tetragonal ZrO₂ (space group P4₂/nmc), tetragonal structure, uniaxial tension along [110], other stresses relaxed / GGA-PBEsol (remark: past the first instability in r2SCAN) / true tensile stress at 20% strain: 61.7 GPa / true tensile stress at 22.5% strain: 67.1 GPa / true tensile stress at 25% strain: 71.8 GPa / true tensile stress at 27.5% strain: 76.2 GPa / true tensile stress at 30% strain: 80.0 GPa / true tensile stress at 32.5% strain: 83.5 GPa
Cu (space group Fm-3m), ordered alloy with Li on 1 of 16 Cu sites, neutral Cu15Li cell of symmetry Im-3m, in tension along [110], other stresses relaxed / GGA-PBEsol / true tensile stress at 10% strain: 4.50 GPa
trigonal Pd₂Al₃ (space group P3̄m1), D5₁₃ lattice, pulled along [101̄0], other five stress components held at zero / GGA-PBEsol / true tensile stress at 1% strain: 1.76 GPa / true tensile stress at 2.5% strain: 4.11 GPa / true tensile stress at 5% strain: 7.36 GPa / true tensile stress at 7.5% strain: 10.1 GPa / true tensile stress at 10% strain: 12.0 GPa / true tensile stress at 12.5% strain: 13.4 GPa
cubic ZrN (space group Fm3̄m), relaxed [111] tensile loading at a fixed hydrostatic pressure of 4 GPa, with the pressurized crystal as the stress and strain reference / GGA-PBEsol / true tensile stress at 15% strain: 49.0 GPa / true tensile stress at 17.5% strain: 56.6 GPa / true tensile stress at 20% strain: 63.6 GPa